First-principles data

* ZrTiCSe (space group P63mc), B substituting for C, 1 in 8: HSE06 density of states within about 0.4 eV of the Fermi level 0.201 states/eV per atom
* Sr3Zn6Ga3Pb2Ge (space group Fmm2): PBEsol density of states within about 0.4 eV of the Fermi level 0.274 states/eV per atom, energy of mixing from SrZn2GaGe and SrZn2GaPb in the I4mm structure 4.098 meV/atom
* ZrIrCo<sub>4</sub> (space group #216), Co<sub>Ir</sub>[0] defect, 24-atom cell: WC density of states within about 0.4 eV of the Fermi level 1.348 states/eV per atom, spin polarisation near the Fermi level -60.35 %, net spin moment of the cell 25.05 μB, largest spin moment on one atom 1.726 μB
* ZrNi<sub>2</sub>Sb (space group #194): BLYP density of states within about 0.4 eV of the Fermi level 0.628 states/eV per atom